Calculated properties

At the r²SCAN+rVV10 level, C₁₀H₁₁CrNO₂ [P2₁/m, #11] shows an energy above hull (E_hull) of 326 meV/atom, an atomization energy per atom of 4.82 eV atom⁻¹ and a mass density of 1.56 g/cm³.